TMS-functionalized SiO2(101) (α-cristobalite, 2.4 OTMS and 2.4 OH per nm²), band of the antisymmetric Si-C stretch of CH3 bonded to Si (mixed with the rock of CH3 bonded to Si; motion of the slab's own bonds; one mode per cell) at the reacting site before the step O-H* + HfCl4 → O-HfCl3* + HCl, 1.6 nm² cell
functional: GGA-PBEsol
remark: one of several forms of this termination
average length of the bonds undergoing the stretching vibration: 1.863 Å

OH adsorbed on 4H-SiC(000-1), with one H on each top C atom, coverage 1.02 per nm², intact
functional: r2SCAN+rVV10
remark: a bond of the surface opens
shortest interfacial O-Si bond, adsorbate O to substrate Si: 1.69 Å
maximum change in O–H bond length upon adsorption: -0.014 Å

amorphous InGaZnO4, O atom (bonded to 3 In; 3.28 Å from the defect) at an O vacancy with one H 2.2 Å away (charge -1; as H on metal; the missing O was bonded to 1 In, 1 Ga and 1 Zn; the metals nearest to the vacant site are In at 1.6 Å, Ga at 1.7 Å, Zn at 2.5 Å, Zn at 2.7 Å and Ga at 3.7 Å)
functional: r²SCAN
remark: not checked against measurements; a learned potential made the glass; metals trap two of the electrons, and in HSE06 such forms are almost never as stable as charge +1; without the cell's charged background, about 0.2 eV higher per unit of positive charge; with the core hole its sign may differ
O 1s binding energy shift without final-state effects, relative to the O average in the defect-free film: -0.20 eV
O 1s BE shift (initial state only, same atom, defective minus pristine): -0.16 eV

Si(111), with one OH on each top Si atom, ordered monolayer of the silanetriol C4H12O3Si (O-H* + R-Si(OH)3 → O-Si(OH)2R* + H2O, R = butyl), 3.91 molecules per nm², 2 per cell
functional: rev-vdW-DF2
remark: this kind of calculation missed its lab check; such changes were mostly too negative; the silanes aren't cross-linked
work function shift ΔΦ on coating (vacuum-level step, excluding band bending): 0.36 eV

h-BN-like GaN with 16.7% Cr substitution on the cation sublattice, layers constrained to be planar, stress-free, one quasi-random Ga40Cr8N48 cell
functional: r2SCAN+rVV10
mean Ga charge state from Bader partitioning, positive for electron loss: 1.71 e
mean Cr charge state from Bader partitioning, positive for electron loss: 1.60 e
mean N charge state from Bader partitioning, positive for electron loss: -1.69 e

interstitial O in the SiO2/Si(111) interface region, 0.6 Å into the Si from interface 1, bonded to 2 Si at charge 0, bonded to 2 Si at charge -2
functional: r²SCAN
remark: one site in one model; shallow levels aren't counted
q for all EF within the Si band gap: 0.00 e

Al4Sb3As [No. 215], point defect W_i, an ordered alloy
functional: HSE06
W–Al nearest-neighbour bond length for charge +2: 2.71 Å
W–Al nearest-neighbour bond length for charge 0: 2.67 Å

TiN [Fm-3m], ordered alloy with O on 1 of 8 N sites, neutral Ti8N7O cell of symmetry Fm-3m, in tension along [100], other stresses relaxed
functional: RPBE
true tensile stress at 15% strain: 23.7 GPa

β-Ga2O3 [C2/m], Hf on Ga's site next to a vacancy of Ga, charge 0, spin 1, on the Ga site with 4 O at a mean 1.84 Å and the Ga site with 4 O at a mean 1.84 Å, about C2h symmetry, nucleus: Hf with 6 O at 2.06 Å, part of the defect, 3.68 Å from the atom with the most spin
functional: PBEsol on HSE06 geometries
remark: the isotropic part lacks core polarization
A_iso(¹⁷⁷Hf): -0.66 MHz
¹⁷⁷Hf anisotropic hyperfine parameter b (A∥ = a + 2b): 0.09 MHz

wurtzite AlN [No. 186], Ge_Al-Li_Al associate, charge +1, spin 1, about C1 symmetry, nucleus: Li with 4 N at 1.90 to 2.30 Å, part of the defect, 2.17 Å from the atom with the most spin
functional: DD-PBE0 on HSE06 geometries
remark: the ground state is unsure
⁷Li Fermi contact coupling A_iso: -2.48 MHz
⁷Li dipolar hyperfine coupling T (A∥ = a_iso + 2T): -1.63 MHz
e²qQ/h for ⁷Li: 0.39 MHz
N↑ − N↓ in the atom's Voronoi cell: 0.072 electrons

amorphous In-Ga-Zn oxide (In:Ga:Zn = 3:1:2), In atom (bonded to 6 O; 2.68 Å from the defect) at interstitial H (charge +1; as a hydroxyl; nearest metals Ga at 2.3 Å, In at 2.7 Å, In at 2.7 Å, In at 2.9 Å and In at 2.9 Å)
functional: r²SCAN
remark: not checked against measurements; a learned potential made the glass; includes a lasting rearrangement of the glass; without the cell's charged background, about 0.2 eV higher per unit of positive charge; with the core hole its sign may differ
In 1s binding energy shift without final-state effects, relative to the In average in the defect-free film: 0.10 eV
In 1s BE shift (initial state only, same atom, defective minus pristine): 0.16 eV

Si(OH)2O(SiH2O) ring + H2F3⁻ reaction (aqueous, Si-O cleavage at Si(OH)2-O, strained SiO2 cluster model), 3 further explicit waters, etchant at 1 mol/L, associative path
functional: PBE0-D3(BJ)/SMD//B3LYP-D4
remark: this method missed its lab check; the change with temperature is unreliable
log10(k_Eyring/s⁻¹) per bond at 80 °C with 1 mol/L etchant: 7.5

P on Si's site with added H near the interface of Si4O5N2 on Si(001), 3.5 Å into the Si from interface 1
functional: HSE06
remark: one site in one model; its depth differs with its charge; not checked against measurements
binding energy Eb (> 0 if bound) with respect to the H interstitial 5.5 Å deep in Si, for EF at the Si VBM: 0.12 eV
binding energy EB (reference: H interstitial 5.5 Å into the Si, EF = (EC + EV)/2 in Si, positive means bound): 0.57 eV
E_bind w.r.t. interstitial H lying 5.5 Å into the Si (εF = E_CBM of Si, positive if exothermic): 1.11 eV

RhAl intermetallic [No. 221], Ga in solid solution, rich limits set by the pure elements or spontaneous vacancies, ignoring other compounds
functional: r²SCAN
remark: this method missed its lab check
equilibrium activation energy for diffusion by the Al vacancy mechanism, relative to its most stable site (Rh-rich limit): 2.10 eV
Q (V_Al mechanism, equilibrium, Al-rich, from the most stable site): 3.88 eV

wurtzite GaN, Mn_Ga-Sc_Ga associate, charge -1, spin 5/2, about Cs symmetry, nucleus: Ga with 4 N at 1.90 to 1.97 Å, 3.18 Å from the atom with the most spin, mean of 2 alike
functional: DD-PBE0 on HSE06 geometries
⁶⁹Ga quadrupolar coupling constant CQ: -12.3 MHz
N↑ − N↓ in the atom's Voronoi cell: 0.008 electrons

pristine m-HfO2(-111), ordered monolayer of the carboxylic acid C12H25NO2 (R-COOH → RCOO* + H*, R = 11-aminoundecyl, H* on a surface anion), 2.29 molecules per nm², 1 per cell
functional: rev-vdW-DF2
remark: not checked against measurements
energy of reaction per attached molecule starting from the unfunctionalised substrate and the gas (negative if downhill): -3.37 eV
area-normalised energy of reaction between the uncoated substrate and the vapour (negative when exothermic): -7.7 eV/nm²

alpha-Al2O3 [No. 167], Ga_Al-V_Al associate, charge 0, spin 3/2, about C1 symmetry, nucleus: O with 4 Al at 1.86 to 2.07 Å, 5.56 Å from the atom with the most spin
functional: r2SCAN on HSE06 geometries
remark: a state with opposed spins is lower; the ground state is unsure
CQ(¹⁷O): 3.37 MHz
N↑ − N↓ in the atom's Voronoi cell: 0.152 electrons

indium aluminum phosphide InAlP2 [No. 115], point defect B_P
functional: r²SCAN
remark: this charge state isn't settled
B–Al nearest-neighbour bond length for charge 0: 2.14 Å
B dopant offset from the lattice site at q = 0: 0.21 Å

amorphous 1:3:6 indium-gallium-zinc oxide, Zn atom (bonded to 5 O; 3.51 Å from the defect) at an O vacancy holding one H (charge -1; as H on metal; the missing O was bonded to 1 Ga and 2 Zn; nearest metals Ga at 1.8 Å, Zn at 1.9 Å, Zn at 2.5 Å, Ga at 2.9 Å and Zn at 3.4 Å)
functional: r²SCAN
remark: not checked against measurements; a learned potential made the glass; it may ionize in a larger cell; metals trap two of the electrons, and in HSE06 such forms are almost never as stable as charge +1; without the cell's charged background, about 0.2 eV higher per unit of positive charge; with the core hole its sign may differ
Zn 1s binding energy shift without final-state effects, relative to the Zn average in the defect-free film: 0.33 eV
Zn 1s BE shift (initial state only, same atom, defective minus pristine): 0.06 eV

Y migration in bulk fcc Ir
functional: RPBE
remark: the same calculation in r2SCAN missed its lab check
migration energy of the substitutional yttrium–iridium vacancy complex: 2.33 eV

a-Y2O3, one Ar atom, at one cell's lowest site, centred 1.04 Å from the nearest atom of the undisturbed glass, closest contact Ar to O 2.84 Å
functional: rev-vdW-DF2 on r2SCAN+rVV10 geometries
remark: not checked against measurements; a learned potential made the glass; bonds of the glass change
E(host + dissolved gas) − E(host) − E(free gas): 0.63 eV

amorphous indium-gallium oxide (1:2 In:Ga), O atom (bonded to 2 In and 1 Ga; 2.76 Å from the defect) at interstitial H (charge -1; as H on metal; nearest metals In at 1.9 Å, In at 2.0 Å, Ga at 3.2 Å, Ga at 3.2 Å and In at 3.5 Å)
functional: r²SCAN
remark: not checked against measurements; a learned potential made the glass; usually not the lowest form at this charge; includes a lasting rearrangement of the glass; without the cell's charged background, about 0.2 eV higher per unit of positive charge; with the core hole its sign may differ
O 1s binding energy shift without final-state effects, relative to the O average in the defect-free film: 0.26 eV
O 1s BE shift (initial state only, same atom, defective minus pristine): 0.08 eV

gallium antimonide GaSb [No. 216], recoil event initiated on the gallium sublattice, bonded to 4 Sb, 144-atom cell at 0 K, kicked along [-1 1 0.2], 43° from pointing at a bonded neighbour, on a line that passes 0.6 Å from the Ga atom 4.3 Å ahead
functional: r2SCAN molecular dynamics
remark: not checked against measurements; from the kinematics of one head-on collision with a free atom
E_min of H ions to transfer Ed (any surviving defect): 129 eV
E_min of He ions to transfer Ed (any surviving defect): 35.3 eV
E_min of B ions to transfer Ed (any surviving defect): 15.6 eV
E_min of F ions to transfer Ed (any surviving defect): 10.8 eV
E_min of Ar ions to transfer Ed (any surviving defect): 7.82 eV
E_min of As ions to transfer Ed (any surviving defect): 7.25 eV

wurtzite-type GaN containing 2.08 at.% substitutional arsenic on an anion basis, stress-free, Ga48N47As cell, uniform polarization reversal through the layered hexagonal structure
functional: r2SCAN+rVV10
average relative displacement of anions and cations on polarization reversal: 1.284 Å
effective charge per anion over the polarisation reversal path: -2.97 e